compound & symmetry & functional & shear modulus [GPa] & Young's modulus [GPa] & experiment \\
\hline
CdSe & Pa-3 & r²SCAN+rVV10 & 18 & 49 & CdSe (P63mc): shear modulus = 15.3 GPa, Young's modulus = 50 GPa \\
Mg$_5$TeSe$_3$S & R-3m, rhombohedral & r2SCAN & 42 & 104 & - \\
BeGaAlO$_4$ & Pnma, orthorhombic & PBEsol & 123 & 311 & - \\
Pr2O2(CN2) & P-3m1 & r2SCAN & 22 & 62 & - \\
CuGa$_2$O$_3$(OH) & P1, triclinic & r²SCAN+D4 & 23 & 62 & - \\
MoPt$_5$Si & P4/mmm, tetragonal & r2SCAN & 88 & 235 & - \\
Ni16AlSi7O32 & Cm & r²SCAN+U & 74 & 193 & - \\
alpha-cobalt(II) pyrophosphate & - & r²SCAN+U & 56 & 146 & - \\
VIr$_3$ & Pm-3m, cubic & r2SCAN & 234 & 574 & - \\
Fe$_{10}$BeZn & P4/mmm, tetragonal & r2SCAN & 50 & 136 & - \\
HfMo2O8 & P-31c & r2SCAN & 19 & 45 & - \\
Mg$_2$Zr$_3$N$_5$ & Immm, orthorhombic & PBEsol & 158 & 382 & - \\
Y$_4$BiSb$_3$ & R-3m, rhombohedral & r2SCAN & 39 & 97 & - \\
TlCd$_3$TiTa$_3$O$_{14}$ & R-3m, rhombohedral & r²SCAN+rVV10 & 87 & 225 & - \\
WTeO$_6$ & P2$_1$/c, monoclinic & r²SCAN+U & 93 & 203 & - \\
LiMg$_2$AlTeSe$_3$ & R-3m, rhombohedral & r²SCAN+rVV10 & 20 & 51 & - \\
Na$_2$WO$_4$ (disodium tungstate) & Fd-3m, cubic & r²SCAN+U & 34 & 86 & - \\
SrBiAlTiO$_6$ & R3, rhombohedral & r2SCAN & 81 & 201 & - \\
PbNb$_2$S$_4$ & R-3m, rhombohedral & r²SCAN+rVV10 & 24 & 64 & - \\
PbTcO$_3$ & P31c, trigonal & r2SCAN & 48 & 121 & - \\
LaSiC$_6$ & P6/mmm, hexagonal & r²SCAN+D4 & 76 & 191 & - \\
MgAl$_2$O$_4$ (magnesium aluminum oxide) & P3m1, trigonal & r2SCAN & 105 & 267 & MgAl2O4 (cubic, Fd-3m): shear modulus = 108.5 GPa; MgAl2O4 (spinel, Fd-3m): Young's modulus = 260 GPa (298 K) \\
KBaScWO6 & P42/mmc & r2SCAN & 100 & 249 & - \\
Pt$_5$SiSb & P4/mmm, tetragonal & r2SCAN & 26 & 76 & - \\